Calculated properties

monoclinic Mg4CdZnO6 (C2/m, monoclinic); HSE06; computed E_g^dir: 4.242 eV
orthorhombic VWAl (Cmcm, orthorhombic); r2SCAN; electron-phonon coupling constant λ: 0.254; average distance an electron travels between collisions at 300 K: 11.04 nm